Calculated properties

crystal & space group & system & method & remark & ionization potential [eV] \\
\hline
LiVSe2 & R3m & (11-20) surface, 16.8 Å film & HSE06 hybrid DFT & - & 5.0 \\
plumbic oxide (PbO$_{2}$) & Pnnm, no. 58 & (1 0 0) surface plane, 12.5 Å film & rev-vdW-DF2 & - & 7.9 \\
CdMn$_{2}$Br$_{6}$ & P$\bar{3}$1m, no. 162 & nanosheet, 1 layer & r²SCAN+rVV10 & - & 6.6 \\
Ca$_{2}$PF & Pmmn, no. 59 & (0 1 0) surface plane, 10.6 Å film & DFT (PBEsol) & - & 2.3 \\
IrBiS & Pca21 & (100) surface, 9.2 Å film & MVS & - & 4.7 \\
GaAl$_{4}$As$_{3}$Sb$_{2}$ & I$\bar{4}$m2, no. 119 & (1 0 0) surface plane, 8.3 Å film & r2SCAN meta-GGA & - & 5.1 \\
RbHgBr$_{3}$ & C2/m, no. 12 & (0 0 1) surface plane, 20.4 Å film & DFT (PBEsol) & - & 6.3 \\
SnPt$_{2}$Se$_{6}$ & P$\bar{3}$1m, no. 162 & nanosheet, 1 layer & optB88-vdW & - & 6.0 \\
Ga$_{2}$Al$_{3}$As$_{2}$Sb$_{3}$ & R3m, no. 160 & (11$\bar{2}$0) surface plane, 8.4 Å film & DFT (PBEsol) & - & 4.9 \\
BeZnS$_{2}$ & Pmc2$_{1}$, no. 26 & (0 1 0) surface plane, 12.5 Å film & r²SCAN+D3(BJ) & - & 6.2 \\
MnPt$_{3}$O$_{8}$ & - & neutral $\mathrm{Va_{O}}$ (next to 3 Pt) in a sheet, 36-atom cell & r2SCAN meta-GGA & not the ground state & 7.4 \\
Sr$_{2}$CdSb$_{2}$ & Cmc2$_{1}$, no. 36 & (1 0 0) surface plane, 4.7 Å film & r2SCAN meta-GGA & - & 4.0 \\
CaMnOS & Cmc2$_{1}$, no. 36 & (1 0 0) surface plane, 5.6 Å film & r²SCAN+rVV10 & not the ground state & 3.9 \\
LiBa$_{2}$CuP$_{2}$ & P$\bar{6}$m2, no. 187 & (11$\bar{2}$0) surface plane, 8.6 Å film & HLE16 & - & 3.4 \\
trimagnesium dinitride (Mg$_{3}$N$_{2}$) & R$\bar{3}$c, no. 167 & (11$\bar{2}$0) surface plane, 10.8 Å film & DFT-LDA & - & 2.8 \\
CsSnSbBr$_{6}$ & P312, no. 149 & (11$\bar{2}$0) surface plane, 11.2 Å film & vdW-DF-cx & - & 6.4 \\
ZnAlPS & R3m, no. 160 & (11$\bar{2}$0) surface plane, 5.7 Å film & DFT (PBEsol) & - & 5.7 \\
ordered Mg$_{0.5}$Cd$_{0.5}$S & P$\bar{4}$m2, no. 115 & (1 0 0) surface plane, 18.3 Å film & DFT (PBEsol) & - & 6.1 \\
CdCo2F6 & P-31m & (10-11) surface, 13.2 Å film & HSE06 hybrid DFT & - & 7.5 \\
Ag$_{2}$InBS$_{4}$ & I$\bar{4}$, no. 82 & (1 0 0) surface plane, 8.3 Å film & r²SCAN+D4 & - & 5.8 \\
Al$_{2}$BP$_{3}$ & - & film with its surfaces parallel to the (100) planes, about 7 Å thick (on the ordered crystal's own axes) & DFT-LDA & - & 5.7 \\
SnPS$_{3}$ & R$\bar{3}$, no. 148 & nanosheet, 3 layers & r2SCAN meta-GGA & - & 5.8 \\
KBiSSe & R3m, no. 160 & (11$\bar{2}$0) surface plane, 6.2 Å film & WC & - & 4.5 \\
sodium carbodiimide (Na$_{2}$CN$_{2}$) & C2/m, no. 12 & (1 0 0) surface plane, 11.8 Å film & HSE06 hybrid DFT & - & 4.7 \\